Computed values

At the r²SCAN level, BaZn3V2O8(OH)2 [R-3m] shows a net magnetic moment μ of 0.00 Bohr magnetons per atom. At the r²SCAN level, NaCe2N3 [Immm] shows a net magnetic moment μ of 0.00 Bohr magnetons per atom. At the r²SCAN level, Os2Ir7C [P-6m2] shows a net magnetic moment μ of 0.00 Bohr magnetons per atom. At the r²SCAN+rVV10 level, CoSc3O6 [R3] shows a net magnetic moment μ of 0.00 Bohr magnetons per atom. At the r²SCAN level, CaYAs2 [R-3m] shows a net magnetic moment μ of 0.00 Bohr magnetons per atom. At the r²SCAN+rVV10 level, Li8BaAu [P-3m1] shows a net magnetic moment μ of 0.06 Bohr magnetons per atom. According to r²SCAN, K2MgSnS4 [P2/m] has a net magnetic moment μ of 0.00 Bohr magnetons per atom. According to r²SCAN, KAlF4 [Amm2] has a net magnetic moment μ of 0.00 Bohr magnetons per atom. At the r²SCAN+rVV10 level, LiBaBS3 [P21/c] shows a net magnetic moment μ of 0.00 Bohr magnetons per atom. At the r²SCAN+rVV10 level, CuPO2F2 [Cmcm] shows a net magnetic moment μ of 0.00 Bohr magnetons per atom. According to r²SCAN+rVV10, WReTe2 [Cm] has a net magnetic moment μ of 0.00 Bohr magnetons per atom. At the optB86b-vdW level, Te3I4Br4 [C2/m] shows a net magnetic moment μ of 0.00 Bohr magnetons per atom. At the GGA-PBE level, V4CuAsN2 [P-6m2] shows a net magnetic moment μ of 0.00 Bohr magnetons per atom. According to r²SCAN+rVV10, LiF2 [C2/m] has a net magnetic moment μ of 0.00 Bohr magnetons per atom. According to r²SCAN+rVV10, BiInTe [R-3m] has a net magnetic moment μ of 0.00 Bohr magnetons per atom. According to r²SCAN+U, K2LiCrF6 [Fm-3m] (remark: the magnetic order is undecided) has a net magnetic moment μ of 0.00 Bohr magnetons per atom. According to r²SCAN+rVV10, Pb2SeI2 [P-3m1] has a net magnetic moment μ of 0.00 Bohr magnetons per atom. At the GGA-PBEsol level, Sc2Mg5Sn2C [R-3m] shows a net magnetic moment μ of 0.00 Bohr magnetons per atom. At the GGA-PBE level, YSiBr [P-3m1] shows a net magnetic moment μ of 0.00 Bohr magnetons per atom. At the GGA-PBE level, ScCrC2 [P63/mmc] shows a net magnetic moment μ of 0.00 Bohr magnetons per atom. According to r²SCAN, CaFeN2 [I-42d] has a net magnetic moment μ of 0.00 Bohr magnetons per atom. At the r²SCAN level, ThSnTe [P4/nmm] shows a net magnetic moment μ of 0.00 Bohr magnetons per atom. According to r²SCAN, Zr2InN [P63/mmc] has a net magnetic moment μ of 0.00 Bohr magnetons per atom. According to r²SCAN, NiS2 (nickel disulfide) [P-3m1] has a net magnetic moment μ of 0.00 Bohr magnetons per atom. According to r²SCAN, Ca3NiC6 [P63/m] has a net magnetic moment μ of 0.00 Bohr magnetons per atom. At the r²SCAN+rVV10 level, SbAsO3 [Pca21] shows a net magnetic moment μ of 0.00 Bohr magnetons per atom. According to rev-vdW-DF2, HgO (mercuric oxide) [Cmcm] has a net magnetic moment μ of 0.00 Bohr magnetons per atom. At the r²SCAN level, ThRu2B2 [Fddd] shows a net magnetic moment μ of 0.00 Bohr magnetons per atom. At the r²SCAN level, DyIr2Be3 [P6/mmm] (remark: 4f moments left out; the magnetic order is undecided) shows a net magnetic moment μ of 0.07 Bohr magnetons per atom. At the r²SCAN level, GaTeCl [Pnnm] shows a net magnetic moment μ of 0.00 Bohr magnetons per atom. At the GGA-PBEsol level, BaB2C5 [C2] shows a net magnetic moment μ of 0.00 Bohr magnetons per atom. According to r²SCAN, LaPd5 [Cmmm] has a net magnetic moment μ of 0.00 Bohr magnetons per atom.